First-principles data

r2SCAN+rVV10 gives Rb2P3(011) [Fmmm] on top of K2HgO2(001) [I4/mmm] a work of separation of 0.28 J/m², a shortest distance across of 2.55 Å and an interface dipole of 0.03 eV.
r2SCAN+rVV10 gives Sb2Se3(100) [Pnma] on top of SrBi2Ta2O9(100) [Cmc2_1] a work of separation of 0.38 J/m², a shortest distance across of 2.13 Å and an interface dipole of -0.45 eV.
r2SCAN+rVV10 gives FeSn(0001) [P6/mmm] on top of InSb(111)A [F-43m] (remark: this method failed a lab check: work of separation) a work of separation of 1.73 J/m².
r2SCAN+rVV10 gives KHoS2(0001) [R-3m] on top of Ca2GeO4(101) [Pnma] a work of separation of 1.16 J/m², a shortest distance across of 2.44 Å and an interface dipole of -1.30 eV.